DFT results

Compound	System	Functional	Remark	Energy required to break the bond at T = 0 K [eV]
gas-phase dissociation ZnMe(SiMe3) → ZnMe + SiMe3	-	r²SCAN-D4//ωB97X-D3(BJ)	not checked against measurements	2.72
gas-phase dissociation i-C4H10 → iBu + H	parent molecule: isobutane	ωB97M-V//ωB97X-D3(BJ)	not checked against measurements	4.31
vapor-phase HfCl4(AsH3) splitting into neutral HfCl4 and AsH3 fragments	-	B2GP-PLYP-D3(BJ)//ωB97X-D3(BJ)	not checked against measurements	0.43
gas-phase dissociation SiF3(NMe2) → SiF3 + NMe2	-	B2GP-PLYP-D3(BJ)//ωB97X-D3(BJ)	not checked against measurements	4.50
gas-phase dissociation InMe2(NHMe) → InMe2 + NHMe	-	PBE0-D3(BJ)//ωB97X-D3(BJ)	not checked against measurements	2.79
gas-phase dissociation TiCp(OMe) → TiCp + OCH3	-	PBE0-D3(BJ)//ωB97X-D3(BJ)	not checked against measurements; a ground state's spin is unsure	4.83
reaction NBr2(g) → NBr(g) + Br(g)	-	CCSD(T)//ωB97X-D3(BJ)	not checked against measurements	1.52
the gas-phase dissociation SiH3(vinyl) → SiH3 + C2H3	-	PBE0-D3(BJ)//ωB97X-D3(BJ)	not checked against measurements	3.94
gas-phase dissociation SiH3(SiMe3) → SiH2(SiMe3) + H	-	r²SCAN-D4//ωB97X-D3(BJ)	not checked against measurements	3.56
gas-phase dimer dissociation [LiH]2 → 2 LiH	-	r²SCAN-D4//ωB97X-D3(BJ)	not checked against measurements	1.94
reaction MnCl(CO)5(g) → Mn(CO)5(g) + Cl(g)	-	PBE0-D3(BJ)//ωB97X-D3(BJ)	not checked against measurements	3.06
vapor-phase MoCl(NH2) splitting into neutral MoCl and NH2 fragments	-	ωB97M-V//ωB97X-D3(BJ)	not checked against measurements	3.36
gas-phase dissociation Rh(OMe) → Rh + OCH3	-	B2GP-PLYP-D3(BJ)//ωB97X-D3(BJ)	not checked against measurements; a ground state's spin is unsure; an atom's spin-orbit lowering may be too small	2.48
reaction LaOCl(g) → LaO(g) + Cl(g)	-	B2GP-PLYP-D3(BJ)//ωB97X-D3(BJ)	not checked against measurements	4.89
the gas-phase dissociation CF3OCHF2 → CF3O + CHF2	parent molecule: difluoromethyl trifluoromethyl ether	r²SCAN-D4//ωB97X-D3(BJ)	not checked against measurements	4.18
reaction TiF2(g) → TiF(g) + F(g)	-	ωB97M-V//ωB97X-D3(BJ)	not checked against measurements	6.39
reaction WOF2(g) → WF2(g) + O(g)	-	PBE0-D3(BJ)//ωB97X-D3(BJ)	not checked against measurements; a ground state's spin is unsure	7.40
the gas-phase dissociation Ni(EtCp)(OH) → Ni(OH) + EtCp	-	PBE0-D3(BJ)//ωB97X-D3(BJ)	not checked against measurements	3.44
reaction WO2Br(g) → WO2(g) + Br(g)	-	r²SCAN-D4//ωB97X-D3(BJ)	not checked against measurements	4.35
gas-phase dissociation InCl2(StBu) → InCl(StBu) + Cl	-	r²SCAN-D4//ωB97X-D3(BJ)	not checked against measurements	3.76
the gas-phase dissociation AuMe(PF3) → AuMe + PF3	-	B2GP-PLYP-D3(BJ)//ωB97X-D3(BJ)	not checked against measurements	1.50
reaction GeOF2(g) → GeOF(g) + F(g)	-	B2GP-PLYP-D3(BJ)//ωB97X-D3(BJ)	not checked against measurements	4.75
reaction BCl2(NCO)(g) → BCl(NCO)(g) + Cl(g)	-	CCSD(T)//ωB97X-D3(BJ)	not checked against measurements	5.07
the gas-phase dissociation SiMe(NH2)2 → SiMe(NH2) + NH2	-	PBE0-D3(BJ)//ωB97X-D3(BJ)	not checked against measurements	2.88
the gas-phase dissociation MoF(NH2) → MoF + NH2	-	r²SCAN-D4//ωB97X-D3(BJ)	not checked against measurements	3.37
reaction CHF2Cl(g) → CHFCl(g) + F(g)	-	PBE0-D3(BJ)//ωB97X-D3(BJ)	not checked against measurements	4.90
the gas-phase dissociation GaCl2(dmae) → GaCl(dmae) + Cl	dmae: 2-dimethylaminoethoxo	r²SCAN-D4//ωB97X-D3(BJ)	not checked against measurements	4.48
the gas-phase dissociation C(OH)2 → C(OH) + OH	-	CCSD(T)//ωB97X-D3(BJ)	not checked against measurements	4.64
reaction IrH(CO)(g) → Ir(CO)(g) + H(g)	-	B2GP-PLYP-D3(BJ)//ωB97X-D3(BJ)	not checked against measurements; includes a large, rough spin-orbit shift	2.70
gas-phase dissociation Zn(NEt2)2 → Zn(NEt2) + NEt2	-	ωB97M-V//ωB97X-D3(BJ)	not checked against measurements	3.15
the gas-phase dissociation Pt(C2H4)(CO)3 → Pt(C2H4)(CO)2 + CO	-	PBE0-D3(BJ)//ωB97X-D3(BJ)	not checked against measurements	0.28
reaction AuI2(g) → AuI(g) + I(g)	-	CCSD(T)//ωB97X-D3(BJ)	not checked against measurements	1.77